Calculated properties

r2SCAN+rVV10 gives the removal of one surface atom as MoBr4(g) on Mo(100) + 15.2 Br/nm² (adsorbed on the bare surface) (0.79 nm² surface cell) (remark: not checked against measurements; a rebuilt layer, which a real surface needn't reach; an upper bound; r2SCAN+rVV10's magnetism here may be an artefact) a removal energy of the most easily removed site found, with surface species providing any ligands of 1.44 eV.

HSE06 predicts that an O vacancy near the interface of a-Al2O3 on In2O3(001) in the bixbyite (Ia-3) structure (layer: amorphous Al2O3, distance from interface 2: 1.1 Å, bonded atoms: 3 Al + 1 In) (remark: one site in one model) has a net spin moment, q = 0 of 0.00 μB and a shortest distance between neighbouring atoms across the vacancy, Al-In, charge state 0 of 3.18 Å.

DD-PBE0 on HSE06 geometries gives the complex formed by a substitutional F impurity at the O site and a substitutional Zr impurity at the Al site (F(O)–Zr(Al)) in alpha-Al2O3 (charge -1, spin 1/2, about C1 symmetry, nucleus: F with 1 Al at 1.73 Å and 1 Zr at 2.11 Å, part of the defect, 2.11 Å from the atom with the most spin) a Fermi contact hyperfine constant for ¹⁹F of 57.1 MHz, an anisotropic ¹⁹F hyperfine constant b (A∥ = a + 2b) of 58.4 MHz and an integrated spin magnetization in the atom's Voronoi volume of 0.063 electrons.

PBEsol on HSE06 geometries predicts that the complex formed by a substitutional Ca impurity at the Hf site and a substitutional Sn impurity at the Hf site (Ca(Hf)–Sn(Hf)) in m-HfO2 (charge -1, spin 1/2, about C1 symmetry, nucleus: O with 3 Hf at 2.05 to 2.13 Å, 4.93 Å from the atom with the most spin) (remark: this charge is never the stable one; the sign means little, as η is near 1) has a CQ(¹⁷O) of -0.48 MHz.

RPBE//rev-vdW-DF2 gives SiH3N(CH3)2 adsorption on CoSi(100) terminated by both Co and Si, bearing 1.9 preadsorbed ethylcyclopentadienyl ligands per nm² (surface cell area 1.56 nm²) (remark: the same calculation in rev-vdW-DF2 missed its lab check on clean surfaces; an adsorbed state may be short-lived; it may split as it lands; the clean surface's cell may differ in width) a change in adsorption energy relative to the clean surface (positive = weaker binding) of 0.77 eV.

G0W0@ωB97X-D3(BJ)//ωB97X-D3(BJ) gives gaseous Al(CF3)Cl (name: chloro(trifluoromethyl)aluminium) (remark: not checked against measurements) a BE of occupied level 13 (levels counted from the highest, degeneracies grouped) of 19.3 eV, a BE of occupied level 14 (levels counted from the highest, degeneracies grouped) of 19.8 eV, a BE of occupied level 15 (levels counted from the highest, degeneracies grouped) of 23.2 eV, a BE of occupied level 16 (levels counted from the highest, degeneracies grouped) of 25.4 eV, a BE of occupied level 17 (levels counted from the highest, degeneracies grouped) of 37.8 eV and a BE of occupied level 18 (levels counted from the highest, degeneracies grouped) of 40.3 eV.

RPBE//r2SCAN+rVV10 predicts that the reaction O-H* + SiH3(NiPr2) → O-SiH3* + HNiPr2 (first ligand exchange) on low-quartz SiO2(10-10) with 7.6 vicinal silanols per nm² (1.31 nm² surface cell) (remark: not checked against measurements) has an E_ads of the unreacted molecule (negative = bound) of 0.46 eV, a reaction energy after desorption of the gaseous product, relative to the separated reactants of -0.47 eV, a product-complex energy relative to the separated reactants (products adsorbed, not yet desorbed) of -0.10 eV and a desorption energy of the gaseous product of -0.37 eV.

HISS gives the complex formed by a substitutional N impurity at the O site and a missing Ga atom (N(O)–V(Ga)) in monoclinic Ga2O3 (CN(Ga site) = 4 O at 1.84 Å on average, CN(O site) = 3 Ga at 1.87 Å on average, total moment 0 μ_B in the -2 charge state and 1 μ_B in the -3 charge state) (remark: one charge is never the lowest (negative U); the pair isn't bound at some charges) a configuration coordinate displacement ΔQ for the -2/-3 transition of 5.35 amu^½ Å and a largest atomic displacement between the -2 and -3 charge states of 0.66 Å.

harmonic transition-state theory on RPBE//rev-vdW-DF2 gives the reaction MoF5* + H* → MoF4* + HF* on Si-terminated Mo3Si(110) precovered with 14.8 H per nm² (1.35 nm² cell) (remark: the layer rearranges into a higher form than its reference, and a lower one may exist; it may split as it lands; only an estimate, as no saddle converged; may be too fast, as any rise to the separated fragments isn't counted) a log10 of the forward rate coefficient in s⁻¹ per surface site at 200 °C, for unit coverages of the reactants of -5.3, a log10 of the forward rate coefficient in s⁻¹ per surface site at 300 °C, for unit coverages of the reactants of -1.9 and a log10 of the forward rate coefficient in s⁻¹ per surface site at 400 °C, for unit coverages of the reactants of 0.6.

harmonic transition-state theory on r2SCAN+rVV10//rev-vdW-DF2 gives dissociation of adsorbed SiF3N(CH3)2 into adsorbed N(CH3)2 and SiF3 on Si/Ti-terminated C54-TiSi2(131) (axis setting a < b < c) (remark: the same calculation in rev-vdW-DF2 missed its lab check on barriers; DFT didn't follow the whole path) a log₁₀ of the forward rate constant kf (s⁻¹) at 200 °C of 9.5, a log₁₀ of the forward rate constant kf (s⁻¹) at 300 °C of 10.0, a log₁₀ of the forward rate constant kf (s⁻¹) at 400 °C of 10.3, a log10 of the reverse rate coefficient in s⁻¹ per surface site at 300 °C, for unit coverages of the reacting species of 1.9 and a log10 of the reaction probability per incident gas molecule at 300 °C of 0.0.

optB88-vdW on rev-vdW-DF2 geometries predicts that an ordered monolayer of the carboxylic acid C5H10O2 (R-COOH → RCOO* + H*, R = butyl, H* on a surface anion) on rutile GeO2, clean (110) surface (4.2 molecules per square nanometre, with 3 in the computational cell) (remark: this kind of calculation missed its lab check; sensitive to the slab's thickness; such changes were mostly too negative; protons moved, so the layer isn't quite the equation's product) has a work function shift ΔΦ on coating (vacuum-level step, excluding band bending) of -2.53 eV.

rev-vdW-DF2 gives the reaction Co(acac)3* → Co(acac)2* + acac* on Si-terminated CoSi2(111) precovered with 4.0 Si per nm² (1.49 nm² cell, acac: acetylacetonate) (remark: DFT didn't follow the whole path) a Co-O bond length in the transition state (breaking bond) of 1.96 Å, a ν_imag of the transition state (magnitude, slab frozen) of 16 cm-1, a q_Bader(ads) at the TS of -1.00 e and an E_ZPE(TS) − E_ZPE(IS) of 0.01 eV.